Calculated properties

GeSiO4 in P-42_1m, +1% uniaxial strain along [001]; DFT (PBEsol); low-frequency dielectric constant 12.4